Crystal; Space group; Theory; Ionization potential from the HSE06 hybrid functional [eV]; Hybrid-functional (HSE06) electron affinity at the most stable facet [eV]
triclinic Hg3B2F12(-121) surface; P-1; HSE06, as a correction to r2SCAN+rVV10; 9.48; 5.76